Calculated properties

According to HISS, interstitial F in amorphous In-Ga-O with an In/Ga atomic ratio of 3/1 (site where it relaxes to a fluoride ion in the -1 charge state, F coordinated to Ga (1.98 Å) and In (2.24 Å), Fermi level at the CBM, relative to ½F₂) (remark: a learned potential made the glass; not checked against measurements; one site in one model; includes a lasting rearrangement of the glass) has a ΔE_f (charge -1) of -3.22 eV.

At the PBEsol on HSE06 geometries level, F on O's site next to Zr on Y's site in cubic Y2O3 in Ia-3 (charge +1, spin 1/2, on the Y site with 6 O at a mean 2.28 Å, about C1 symmetry, nucleus: Zr with 5 O at 2.06 to 2.25 Å, part of the defect and with the most spin) shows a Voronoi spin population of the atom of 0.411 electrons.

At the LDA on r2SCAN+rVV10 geometries level, a shorted capacitor of polar (Pca21) Hf0.5Zr0.5O2 (001) between Mo(110) electrodes (8 cation planes thick, ordered alloy, bcc Mo strained to fit the film, abrupt single-domain model, polarization counted from cubic fluorite, with Al in place of the metal of the electrode's first plane at its top interface, at the top electrode) (remark: the same calculation in r2SCAN+rVV10 missed its lab check; an electrode reconstructed; includes any change in the interface's bonding) shows a ΔΦ_B for electrons (P away from electrode − P toward electrode) of 0.58 eV.

According to r²SCAN, an O atom (bonded to 3 Ga; 3.70 Å from the defect) at an O vacancy holding one H (charge -1; as H on metal; the missing O was bonded to 2 Ga and 1 Zn; nearest metals Ga at 1.6 Å, Zn at 1.8 Å, Ga at 3.1 Å, Zn at 3.4 Å and Ga at 3.5 Å) in amorphous Ga-Zn oxide (Ga:Zn = 2:1) (remark: not checked against measurements; a learned potential made the glass; metals trap two of the electrons; without the cell's charged background, about 0.2 eV higher per unit of positive charge; with the core hole its sign may differ) has an O 1s XPS binding energy shift (initial-state approximation) referenced to the mean of all O sites in the defect-free film of 0.14 eV and an initial-state O 1s core-level shift (CLS) from the same atom's binding energy in the pristine structure of 0.06 eV.

At the ωB97X-D3(BJ) level, the reactant complex of the gas-phase abstraction Ru(MeCp)2 + OH → Ru(cyclo[C(CH2)CHCHCHCH])(MeCp) + H2O (in the doublet electronic state) shows a S − ΣS(free reactants) at 298 K, 1 bar of -115.7 J/(mol K), a Hirshfeld partial charge summed over the first reactant's atoms of 0.05 e and a sum of atomic spin populations over the first reactant of 0.01.

According to optB88-vdW//rev-vdW-DF2, Rh(CO)₂ on Rh(111) with 2.5 preadsorbed I atoms per nm² (A = 1.57 nm²) (remark: the same calculation in rev-vdW-DF2 missed its lab check on clean surfaces; a ligand is bound by another atom than usual) has a formation energy relative to Rh(s), CH₄(g), H₂O(g) and H₂(g) of 2.39 eV.

According to optB88-vdW//rev-vdW-DF2, the reaction Al(EtCp)I* → AlI* + (EtCp)* on Al-terminated NiAl(100) (remark: this method puts whole depositions too far uphill; an adsorbate's ring lies on the surface, and has nearly left its metal) has a reaction energy for separately adsorbed reactants and products of -0.94 eV.

According to spin-polarized r2SCAN+rVV10 on geometries relaxed without spin, a short-circuited Pt(111)/wurtzite Al₀.₆₇Sc₀.₃₃N(0001)/Pt(111) capacitor (8 cation planes thick, ordered alloy with zigzag chains of the rarer cation, fcc Pt strained to fit the film, abrupt single-domain model, with Ga in place of all the outermost cations at its top interface, polarized toward the top interface) (remark: the same calculation in HSE06 missed its lab check) has an electron Schottky barrier height with polarization pointing away from the interface of 1.79 eV, an n-type SBH (polarization into the interface) of 2.29 eV, a Φ_p (P pointing away from the interface) of 1.50 eV and a p-type SBH (polarization into the interface) of 1.00 eV.

According to r²SCAN, a pair of substitutional tungsten (replacing ruthenium) and interstitial nitrogen atoms in hexagonal Ru in P6₃/mmc (supercell, N_sites = 96) (remark: not checked against measurements; only an order of magnitude, with no vibrational entropy) has an equilibrium log₁₀[c_pair/(c_1 c_2)] in dilute solution at 100 °C (c_1 and c_2 for unpaired atoms, all concentrations per host atom) of 5.3 and an equilibrium log₁₀[c_pair/(c_1 c_2)] in dilute solution at 400 °C (c_1 and c_2 for unpaired atoms, all concentrations per host atom) of 3.3.

According to PBEsol ΔSCF on r2SCAN+rVV10 geometries, an O atom (in C6H14O3V; bonded to V) of the adsorbed product of the step Si-H* + VO(OiPr)3 → Si-VO(OiPr)2* + iPrOH on H-terminated Si(100)-(2×1) (one H per dimer atom) (adsorption density 0.85 nm⁻²) (remark: its lab check passed, but had no case like this; the product may have lower forms; less sure, as electrons probably drifted into a level that the hole pulls down) has an O 1s binding energy (referenced to the vacuum level of the adsorbate-free surface, calibrated to one measured line) of 535.26 eV.

According to LAK on r2SCAN geometries, In2O3 (Ia-3) with Nb on 1.56% of the In sites (4.8×10²⁰ cm⁻³) (periodic array of neutral dopants, site beside 6 O, at the undoped r2SCAN lattice, site symmetry 2, no spin-orbit coupling) (remark: not checked against measurements) has an E_F relative to the CB edge (undoped host, equal number of excess electrons, jellium countercharge) of 1.174 eV.

At the LAK on r2SCAN geometries level, an In atom (bonded to 6 O; 3.15 Å from the defect) at an O vacancy holding two H (charge +2; as one H on metal and a hydroxyl; the missing O was bonded to 3 In; nearest metals In at 1.9 Å, In at 2.2 Å, In at 2.7 Å, In at 3.1 Å and In at 3.3 Å) in amorphous In-Zn-O with In:Zn = 5:1 (remark: such values missed their lab check, which had only other elements; a learned potential made the glass) shows a quadrupole coupling constant C_Q of ¹¹⁵In of 90 MHz.

According to r²SCAN, polar orthorhombic (Pca21) ZrO2 with Ca on 6.25% of the cation sites and compensating vacancies on 3.12% of the O sites ((001) film at +2% biaxial strain, one quasi-random Zr30Ca2O62 cell, single domain, axis 1 the long one and 3 along the polarization as counted from fluorite) (remark: not checked against measurements; the polar phase is strongly distorted) has an elastic stiffness C11 of 234 GPa, an elastic stiffness C22 of 309 GPa, an elastic stiffness C33 of 355 GPa, an elastic stiffness C23 of 94 GPa, an elastic stiffness C13 of 79 GPa and an elastic stiffness C12 of 65 GPa.

At the HSE06-D3(BJ)//r2SCAN+rVV10 with a CCSD(T) cluster correction level, the reaction O-SiH2(NEt2)* + H2O2 → O-SiH2(OOH)* + HNEt2 (co-reactant's ligand exchange; following O-H* + SiH2(NEt2)2 → O-SiH2(NEt2)* + HNEt2; the grafted Si is bonded to one O of the surface) on hydroxylated α-cristobalite SiO₂(101) (single silanols, 4.9 OH/nm²) (simulation cell of area 1.63 nm²) (remark: not checked against measurements; other bonds change too) shows an overall reaction energy ΔE (isolated reactants → isolated products) of -0.28 eV, a relative energy of the adsorbed product state before desorption (separated reactants = 0) of -1.04 eV and a desorption energy of the gas-phase product of 0.76 eV.

At the PBEsol ΔSCF on r2SCAN+rVV10 geometries level, a Mo atom (bonded to 5 Cl, and to N and 2 Ta of the surface) of intact adsorbed MoCl5 on bare cubic TaN(100), distorted (coverage 0.65 per nm²) (remark: not checked against measurements; the thin slab distorts; the surface is metastable, as it has a lower form; may be in another magnetic state; the slab is probably too thin, so it may be 0.4 eV off; less sure for a transition metal in a compound) shows a Mo 3d5/2 core-level shift vs. Mo bonded to 6 C in gaseous molybdenum hexacarbonyl (adsorbate-free surface work function added) of -2.98 eV.

At the ωB97M-V/SMD//B3LYP-D4 level, the aqueous cleavage of the Si-N bond of Si(CH3)(NH2)2-NHSiH3 (a cluster model of SiCN) by HF with HCl (3 further explicit waters, etchant at 1 mol/L, its parts already together, associative path) (remark: this method missed its lab check; in ωB97M-V/SMD it lies below a neighboring minimum, so is no barrier from that side) shows a free energy of the second transition state (2 hydrogen transfers) with respect to the isolated reactants at 25 °C of -52.8 kJ mol⁻¹ and a ΔG(TS3, H transfer) vs. separated reactants at 25 °C of -52.6 kJ mol⁻¹.

According to scalar-relativistic r2SCAN, a neutral Lu atom interacting with a neutral Ta atom in vacuum (in the lowest electronic state located) has an energy gap between the two lowest electronic configurations found at 1.2 Å of 0.81 eV, an energy gap between the two lowest electronic configurations found at 1.3 Å of 0.06 eV, an energy gap between the two lowest electronic configurations found at 1.4 Å of 0.04 eV, an energy gap between the two lowest electronic configurations found at 1.5 Å of 0.47 eV, an energy gap between the two lowest electronic configurations found at 1.6 Å of 0.47 eV and an energy gap between the two lowest electronic configurations found at 1.8 Å of 0.08 eV.

According to HISS, a Si vacancy with added H near the interface of Si2N2O on Si(001) (3.5 Å into the Si from interface 1) (remark: one site in one model; a broken-symmetry spin state; not checked against measurements) has a ΔE_rxn for passivation (ref. molecular H₂, E_F at Si midgap, neg. = exothermic) of -1.11 eV.

At the r2SCAN ΔSCF on r2SCAN+rVV10 geometries level, a C atom (bonded to H, 2 C and Ru; one of 4 alike) of intact adsorbed tricarbonyl(1,3-cyclohexadiene)ruthenium on hydroxylated m-ZrO₂(1̄11) slab with 4.5 bridge-bonded OH per nm² of surface (adsorption density 0.75 nm⁻²) (remark: its lab check passed, but had no case like this) shows a C 1s binding energy (referenced to the vacuum level of the adsorbate-free surface, calibrated to one measured line) of 289.69 eV.

At the HSE06-D3(BJ)//r2SCAN+rVV10 level, the etch step (*N)2SiCl2 + HF(g) → (*N)SiCl2F + *NH (HF breaking the Si-N back bond; once the site has reacted with 1 HCl; the site also has a dative bond to *NH2) on β-Si3N4(0001) with 6.0 Cl and 6.0 NH per nm² (1.50 nm² cell) (remark: r2SCAN+rVV10 missed its lab check on barriers; a barrierless path may exist; includes the relief of any strain from the step before; other bonds change too) shows a reverse barrier of 2.34 eV.

At the DD-PBE0 on HSE06 geometries level, a pair made of a N atom occupying an O lattice site and a S atom occupying an O lattice site (N_O–S_O) in monoclinic Ga₂O₃ (charge 0, spin 1/2, on the O site with 3 Ga at a mean 1.91 Å and the O site with 3 Ga at a mean 1.87 Å, about C1 symmetry, nucleus: Ga with 3 O at 1.84 to 1.87 Å and 1 N at 1.89 Å, 1.89 Å from the atom with the most spin) (remark: this charge is never the stable one; the isotropic part lacks core polarization) shows an isotropic hyperfine parameter a(⁶⁹Ga) of -120 MHz and an axial hyperfine coupling constant b of ⁶⁹Ga (with A∥ = a + 2b) of 2.96 MHz.

According to DD-PBE0 on r2SCAN geometries, an extra Ag atom in amorphous Zr2Al2O7 (mean over cells' lowest sites) (remark: not checked against measurements; a learned potential made the glass) has a (+2/+1) defect level above the top of the valence band of 1.55 eV.

At the r2SCAN+rVV10//rev-vdW-DF2 level, SiHF₃ adsorbed on the Si-terminated HfSi(210) surface (b < c < a) (remark: the same calculation in rev-vdW-DF2 missed its lab check; some starts fell apart, so it may be short-lived) shows a binding energy to the surface (negative if bound) of -1.20 eV and a formation energy referenced to gas-phase HF, SiH₄ and H₂ of -5.36 eV.

At the r2SCAN on HSE06 geometries level, a pair made of a Sc atom occupying a Hf lattice site and a vacant O site (Sc_Hf–Va_O) in ordered Hf₀.₅Zr₀.₅O₂ in Pc (polar orthorhombic phase, Hf and Zr in alternate (001) planes, charge 0, spin 1/2, on the O site with 2 Hf and 1 Zr at a mean 2.11 Å, about C1 symmetry, nucleus: Sc with 6 O at 2.11 to 2.29 Å, part of the defect, 3.91 Å from the atom with the most spin) (remark: not checked against measurements) shows a ⁴⁵Sc quadrupolar coupling constant C_Q of -25.2 MHz.